Simulation summary

When Hf5WZn2 (I4/mmm, tetragonal) is calculated with r²SCAN+SOC, the DOS near EF (about ±0.2 eV) is 0.868 states/eV per atom.

When VCu (P4/mmm) is calculated with HISS, the DOS near EF (about ±0.2 eV) is 0.561 states/eV per atom and the mean magnitude of the group velocity on the Fermi surface is 5.292 10⁵ m/s.

We ran r²SCAN+rVV10 on CuPtNi2Al2 (Amm2, orthorhombic) (+0.8% uniaxial strain along [001]) and found that its DOS near EF (about ±0.2 eV) is 0.409 states/eV per atom, its elastic strain energy is 0.359 meV/atom and its applied uniaxial stress (σ > 0 for tension) is 1.102 GPa.

We ran vdW-DF-cx on ZrRh4Ga3 (R-3m) (+2% biaxial strain in the (0001) plane) and found that its DOS near EF (about ±0.2 eV) is 0.612 states/eV per atom.

We ran rMS-RPBEl on CaPd3Si2 (P6/mmm, hexagonal) and found that its DOS near EF (about ±0.2 eV) is 0.472 states/eV per atom.

We ran SCAN on TaNbC2 (P-6m2, hexagonal) (at 10 GPa) and found that its DOS near EF (about ±0.2 eV) is 0.344 states/eV per atom and its mean magnitude of the group velocity on the Fermi surface is 4.890 10⁵ m/s.

When Ba2SnGeO6 (P4/mmm) (+2.4% biaxial strain in the (001) plane, other dimensions held) is calculated with optB86b-vdW, the DOS near EF (about ±0.2 eV) is 0.208 states/eV per atom.

When NiAs-type ScTe (P63/mmc) (-1.5% biaxial strain in the (10-10) plane, other dimensions held) is calculated with r²SCAN, the DOS near EF (about ±0.2 eV) is 0.748 states/eV per atom, the elastic strain energy is 6.398 meV/atom and the average in-plane normal stress (+ tensile, − compressive) is -2.644 GPa.